We ran r2SCAN ΔSCF on r2SCAN+rVV10 geometries on a surface Ga atom (bonded to 5 O; 1.4 Å below the adsorbate-free surface's top heavy atom) beside intact adsorbed Si2Cl6 on a-InGaZnO<sub>4</sub> with OH coverage of 6.9 nm⁻² (0.86 nm⁻² coverage) (remark: its lab check passed, but had no case like this; one small patch, and a learned potential made the glass; the surface is metastable, as it has a lower form; its calibration, in a metal, may not carry over; at best metastable, as a reacted form is lower; a bond of the surface opens) and found that its Ga 2p3/2 core-level binding energy (CLBE, from the surface's pre-adsorption vacuum level, aligned to one measured peak) is 1121.53 eV.
We ran r2SCAN ΔSCF on r2SCAN+rVV10 geometries on a surface Ga atom (bonded to 3 N; 0.5 Å below the surface's top heavy atom; one of 3 alike) of GaN(0001), with H on three in four of the top Ga atoms (remark: its lab check passed, but had no case like this; the slab has an unscreened polarization field; its calibration, in a metal, may not carry over) and found that its Ga 2p3/2 binding energy (referenced to the vacuum level, calibrated to one measured line) is 1123.48 eV.